{"formula": "MgSe2O5", "sg": "C2/c", "xc": "PBEsol", "formation energy [eV per atom]": -1.41}
{"formula": "cubic CsPbCl3", "sg": "Pm-3m", "xc": "PET-OMAD-S (machine-learned potential)", "formation energy [eV per atom]": -1.54}
{"formula": "SnGeO2", "sg": "P4/nmm", "xc": "rVV10", "formation energy [eV per atom]": -1.32}
{"formula": "CoGeTe2", "sg": "C2/m", "xc": "MACE-MPA-0 (machine-learned potential)", "formation energy [eV per atom]": 0.04}
{"formula": "SrLa2P2Cl2", "sg": "Cc", "xc": "PBEsol", "formation energy [eV per atom]": -1.79}
{"formula": "YSc2In2N5", "sg": "R3m", "xc": "SevenNet-l3i5+D3(BJ) (machine-learned potential)", "formation energy [eV per atom]": -1.15}
{"formula": "MgHgCu", "sg": "Imma", "xc": "PBE", "formation energy [eV per atom]": -0.01}
{"formula": "cinnabar HgTe", "expt.": "HgTe (F-43m): formation enthalpy = -33.89 kJ/mol", "xc": "PBEsol", "formation energy [eV per atom]": -0.13}
{"formula": "Cs2TlBiCl6", "sg": "Fm-3m", "xc": "SevenNet-l3i5 (machine-learned potential)", "formation energy [eV per atom]": -1.49}
{"formula": "TiNb7", "sg": "P2/m", "xc": "SevenNet-0 (machine-learned potential)", "formation energy [eV per atom]": 0.01}
{"formula": "Al4MgZnS8", "sg": "F-43m", "xc": "PBEsol", "formation energy [eV per atom]": -1.15}
{"formula": "GeSi3O8", "sg": "P3", "xc": "LDA", "formation energy [eV per atom]": -2.79}
{"formula": "α-AlAsO4", "expt.": "formation enthalpy = -1431.1 kJ/mol (298.15 K)", "xc": "PBE", "remark": "doubtful: it includes the strain energy of another functional's geometry", "formation energy [eV per atom]": -1.90}
{"formula": "Al3PAs2", "sg": "I-4m2", "xc": "LDA", "formation energy [eV per atom]": -0.54}
{"formula": "half-Heusler CuCdSb", "xc": "PET-OMat-S (machine-learned potential)", "formation energy [eV per atom]": 0.00}
{"formula": "MgAg4Sn", "sg": "F-43m", "xc": "optB88-vdW", "remark": "doubtful: it includes the strain energy of another functional's geometry", "formation energy [eV per atom]": -0.03}
{"formula": "NaAu5", "sg": "P6/mmm", "xc": "SCAN", "formation energy [eV per atom]": -0.24}
{"formula": "Sc3Ga2AlN6", "sg": "Cm", "xc": "LDA", "remark": "doubtful: it includes the strain energy of another functional's geometry", "formation energy [eV per atom]": -1.69}
{"formula": "In5P3As2", "sg": "I-4m2", "xc": "PBE", "formation energy [eV per atom]": -0.23}
{"formula": "PdInSi", "sg": "I4mm", "xc": "PET-OMat-S (machine-learned potential)", "formation energy [eV per atom]": -0.14}
{"formula": "GeSnPSb", "sg": "R3m", "xc": "RPBE", "remark": "doubtful: it includes the strain energy of another functional's geometry", "formation energy [eV per atom]": 0.23}
{"formula": "Ba2ZrTiO6", "sg": "P4mm", "xc": "PBEsol", "formation energy [eV per atom]": -3.28}
{"formula": "LiSr3NbO6", "sg": "R-3c", "xc": "revPBE", "formation energy [eV per atom]": -2.64}
{"formula": "CaCrO2", "sg": "P4/mmm", "xc": "PBE", "formation energy [eV per atom]": -2.25}
{"formula": "Ti3Se4Te2", "sg": "P-3m1", "xc": "PBE", "remark": "doubtful: it includes the strain energy of another functional's geometry", "formation energy [eV per atom]": -0.99}
{"formula": "In2NSb", "sg": "P3m1", "xc": "PBEsol", "formation energy [eV per atom]": 0.16}
{"formula": "CuZn2O3", "sg": "Imm2", "xc": "PBE", "formation energy [eV per atom]": -1.05}
{"formula": "ScTiN2", "sg": "Pmmn", "xc": "LDA", "remark": "doubtful: it includes the strain energy of another functional's geometry", "formation energy [eV per atom]": -2.49}
{"formula": "ScInN2", "sg": "P4/mmm", "xc": "PBEsol", "formation energy [eV per atom]": -0.92}
{"formula": "Pb2TiZrO6", "sg": "P4/mmm", "xc": "PBE", "formation energy [eV per atom]": -2.34}
{"formula": "CrNiSe2", "sg": "P-3m1", "xc": "PBEsol", "formation energy [eV per atom]": -0.31}
{"formula": "TaNbRu2", "sg": "P4/mmm", "xc": "PET-OMat-S (machine-learned potential)", "formation energy [eV per atom]": -0.26}